Computed values

Compound & Symmetry & Theory & min. optical phonon freq. at Γ (imag. as negative) [cm^-1] \\
\hline
Cr4HfSe8 & P-3m1 & SevenNet-l3i5 (machine-learned potential) & 44.51 \\
tetragonal AgCu3Au3 & I4mm, No. 107 & EAM (force field) & 46.83 \\